Calculated properties

At the r²SCAN shifted to the HSE06 gap level, orthorhombic Ba3WO5Br2 (space group Cmcm) shows a photon energy hν at the 1 per micron onset of direct absorption of 5.57 eV, a theoretical offset of the absorption onset above the band gap of 0.40 eV, a photon energy hν at the 10 per micron onset of direct absorption of 5.71 eV, an α_dir(589 nm) of 0.00 per μm and an ideal solar cell efficiency η (thickness L = 0.5 μm, direct absorption) of 0.0 %. According to r²SCAN+U shifted to the HSE06 gap, triclinic FeAl2O4 (space group P1) has a photon energy hν at the 1 per micron onset of direct absorption of 4.00 eV, a theoretical offset of the absorption onset above the band gap of 0.97 eV, a photon energy hν at the 10 per micron onset of direct absorption of 6.36 eV, an α_dir(589 nm) of 0.00 per μm and an ideal solar cell efficiency η (thickness L = 0.5 μm, direct absorption) of 0.3 %. At the r²SCAN shifted to the HSE06 gap level, AgCO2N6 (space group P2/c) shows a photon energy hν at the 1 per micron onset of direct absorption of 3.67 eV, a theoretical offset of the absorption onset above the band gap of 0.16 eV, a photon energy hν at the 10 per micron onset of direct absorption of 4.04 eV, an α_dir(589 nm) of 0.00 per μm and an ideal solar cell efficiency η (thickness L = 0.5 μm, direct absorption) of 0.7 %. According to r²SCAN+rVV10 shifted to the HSE06 gap, monoclinic C10H22Br2N2 (space group C2/c) has a photon energy hν at the 1 per micron onset of direct absorption of 6.32 eV, a theoretical offset of the absorption onset above the band gap of 0.10 eV, a photon energy hν at the 10 per micron onset of direct absorption of 6.65 eV, an α_dir(589 nm) of 0.00 per μm and an ideal solar cell efficiency η (thickness L = 0.5 μm, direct absorption) of 0.0 %. At the r²SCAN shifted to the HSE06 gap+SOC level, monoclinic RbPb2BiCl8 (space group P2/m) shows a photon energy hν at the 1 per micron onset of direct absorption of 3.06 eV, a theoretical offset of the absorption onset above the band gap of 0.38 eV, a photon energy hν at the 10 per micron onset of direct absorption of 3.21 eV, an α_dir(589 nm) of 0.00 per μm and an ideal solar cell efficiency η (thickness L = 0.5 μm, direct absorption) of 3.3 %. At the r²SCAN shifted to the HSE06 gap level, rhombohedral BaSr2TeO6 (space group R-3) shows a photon energy hν at the 1 per micron onset of direct absorption of 5.68 eV, a theoretical offset of the absorption onset above the band gap of 0.70 eV, a photon energy hν at the 10 per micron onset of direct absorption of 6.17 eV, an α_dir(589 nm) of 0.00 per μm and an ideal solar cell efficiency η (thickness L = 0.5 μm, direct absorption) of 0.0 %. According to r²SCAN shifted to the HSE06 gap, monoclinic Rb3Ho2TmO6 (space group C2/m) (remark: 4f levels left out) has a photon energy hν at the 1 per micron onset of direct absorption of 5.31 eV, a theoretical offset of the absorption onset above the band gap of 0.19 eV, a photon energy hν at the 10 per micron onset of direct absorption of 5.60 eV, an α_dir(589 nm) of 0.00 per μm and an ideal solar cell efficiency η (thickness L = 0.5 μm, direct absorption) of 0.0 %. According to r²SCAN+rVV10 shifted to the HSE06 gap, triclinic C21H16OS (space group P-1) has a photon energy hν at the 1 per micron onset of direct absorption of 3.51 eV, a theoretical offset of the absorption onset above the band gap of 0.03 eV, a photon energy hν at the 10 per micron onset of direct absorption of 3.58 eV, an α_dir(589 nm) of 0.00 per μm and an ideal solar cell efficiency η (thickness L = 0.5 μm, direct absorption) of 1.2 %.